r²SCAN gives AcGaThN2 (space group P21/m) a bulk modulus of 96 GPa.
r²SCAN predicts that LuPa3N4 (space group R-3m) has a shear modulus of 108 GPa and a Young's modulus of 279 GPa.
r²SCAN gives a (10-1)-oriented Ti<sub>2</sub>TaNbC<sub>4</sub> surface (space group No. 13) a surface energy of 1.69 J/m².
r²SCAN+rVV10 predicts that MgSc<sub>2</sub>HfTe<sub>6</sub> (space group No. 12) has a shear modulus of 23 GPa and a Young's modulus of 55 GPa.
r²SCAN predicts that MnFe<sub>3</sub>As<sub>4</sub> (space group No. 6) has a shear modulus of 70 GPa and a Young's modulus of 161 GPa.
r²SCAN predicts that FeNiGa (space group No. 216) has a largest atomic moment of 2.99 μB, a magnetisation of 0.83 T, a size of the spin polarisation at Fermi level of 100 % and a lead of parallel spins over the best other order of 254 meV per magnetic atom.
r²SCAN predicts that SrAgSn<sub>3</sub> (space group No. 107) has a bulk modulus of 51 GPa.
r²SCAN predicts that CsTa2WTeSe3S2 (space group Pmm2) has a shear modulus of 16 GPa and a Young's modulus of 41 GPa.
r²SCAN predicts that a (010)-oriented NaAlGe<sub>2</sub>P<sub>4</sub> surface (space group No. 7) has an ionization potential of 4.62 eV.
r²SCAN gives Sr<sub>5</sub>LaAlHf<sub>3</sub>Ge<sub>2</sub>O<sub>18</sub> (space group No. 8) a density of 7.09 g/cm³, an energy above competing phases of 20 meV/atom and a cohesive energy of 6.40 eV/atom.
r²SCAN+rVV10 gives PbSnTe<sub>2</sub> (space group No. 26) a bulk modulus of 27 GPa.
r²SCAN gives KHf<sub>5</sub>Ta<sub>3</sub>Sb<sub>4</sub>S<sub>24</sub> (space group No. 149) a shear modulus of 12 GPa and a Young's modulus of 29 GPa.
HSE06 gives dimorphite (tetraarsenic trisulfide) (space group No. 62) a calculated least direct gap of 2.86 eV.
r²SCAN gives a (114)-oriented FeRh<sub>2</sub>Zn surface (space group No. 139) a work function of 4.73 eV.
r²SCAN predicts that Zn4(NH2)2ClF5 (space group Pm) has an energy of formation of -1.50 eV per atom.
the study of a defect (r²SCAN+rVV10, against HSE06's band edges) gives H<sub>i</sub> in MgZn<sub>2</sub>Te<sub>2</sub>Se (space group No. 156) a defect's formation energy in mid-gap, under the growth that favours it of 1.57 eV.